DFT results

W2Be (space group I4/mcm) by DFT (r2SCAN) → formation energy per atom -0.10 eV per atom
Si(001) covered by YSi by r2SCAN with HSE06 band edges → n-SBH 0.331 eV, p-SBH 0.788 eV
InAs(110) covered by TaN by r2SCAN with HSE06 band edges (remark: this method failed a lab check: a barrier's change between two contacts on one III–V crystal; this method failed a lab check: a barrier's change between two nitrides or other such compounds on Si or Ge) → n-SBH -0.382 eV, p-SBH 0.631 eV
Fm-3m BaF2(111) on Fd-3m Si(111), fit 3 by r2SCAN+rVV10 with HSE06 band edges → VBO (BaF2 relative to Si) -5.11 eV, CBO (BaF2 relative to Si) 2.60 eV
Fm-3m Al(100) on P-4m2 CdZnTe2(001) [zincblende (100)] by r2SCAN+rVV10 → minimum atom–atom distance between film and substrate 2.61 Å, interface dipole -0.164 eV
TaS3(10-2)/RbCl(100) by r2SCAN+rVV10 → minimum atom–atom distance between film and substrate 3.33 Å, interface dipole 0.343 eV
KCl(100)/YNiSb(100) by r2SCAN+rVV10 → work of separation per unit area 0.705 J m⁻², minimum atom–atom distance between film and substrate 2.71 Å, interface dipole -2.38 eV
c-BN(110) deposited on HfSiO4(110) by r2SCAN+rVV10 with HSE06 band edges → VBO (BN relative to HfSiO4) 2.96 eV, CBO (BN relative to HfSiO4) 1.46 eV